Computed values

## amorphous In-Ga-Zn oxide (In:Ga:Zn = 3:1:2), Ga atom (bonded to 4 O; 3.29 Å from the defect) at interstitial H (charge -1; as a hydroxyl; nearest metals Ga at 2.5 Å, In at 2.8 Å, Zn at 2.8 Å, Zn at 3.2 Å and Ga at 3.3 Å)
r²SCAN results
remark: such values missed their lab check; a learned potential made the glass; it may ionize in a larger cell; metals trap two of the electrons, and in HSE06 such forms are almost never as stable as charge +1
⁷¹Ga quadrupole coupling constant (C_Q): -17.9 MHz
EFG asymmetry parameter η: 0.26